Simulation summary

* Sr3As2 [P-3m1]: DFT (PBEsol) lowest zone-center optical phonon frequency (negative if imaginary) 89.67 cm^-1
* Rh$_5$NiIn$_6$(001) surface [#10], 6.8 Å thick: hybrid DFT (HSE06) (remark: doubtful: it includes the strain energy of another functional's geometry) γ$_{surf}$ 1.22 J/m2
* Mg$_2$AgGaS$_4$(100) surface [#121], 8.5 Å thick: hybrid DFT (HSE06) calculated smallest direct gap 2.705 eV
* NaN$_3$(10$\bar{1}$0) surface [#166], 5.3 Å thick: DFT (PBEsol) E$_{vac}$ − E$_{CBM}$ 2.23 eV
* Ti2NbAl9 [Immm], (001) surface, 5.7 Å film: DFT (PBEsol) calculated E$_{gap}$ 0.00 eV
* Cu2InAlO4 [Pmma], neutral In interstitial, 32-atom cell, from the pure elements: DFT (r2SCAN) ΔE$_f$ 3.57 eV
* LiBa$_2$CuP$_2$(11$\bar{2}$0) surface [#187], 10.7 Å thick: DFT (PBEsol) E$_{vac}$ − E$_{CBM}$ 2.38 eV
* Hf$_2$Ti$_2$C$_3$N(11$\bar{2}$0) surface [#166], 7.9 Å thick: hybrid DFT (HSE06) calculated E$_{gap}$ 0.00 eV